Simulation summary

Task: estimate the r²SCAN+rVV10 result for SiH2(NMe2)2 adsorbed on hydroxylated anatase TiO2(001), with 4.7 terminal OH per nm² (coverage 0.78 per nm², intact) (remark: the real surface's reconstruction is left out).
Answer: deformation energy of the surface 1.76 eV, deformation energy of the adsorbate 2.78 eV, interaction energy of the deformed adsorbate and surface -6.03 eV and nonlocal dispersion term of the adsorption energy -0.76 eV

Q: What does r²SCAN+rVV10 give for HCHO adsorbed on bare TiN(100) (coverage 0.86 per nm², intact)?
A: The deformation energy of the surface is 1.26 eV, the deformation energy of the adsorbate is 2.40 eV, the interaction energy of the deformed adsorbate and surface is -5.33 eV, the nonlocal dispersion term of the adsorption energy is -0.18 eV, the zero-point energy change on adsorption is 0.06 eV and the highest harmonic wavenumber of the adsorbate is 2972 cm-1.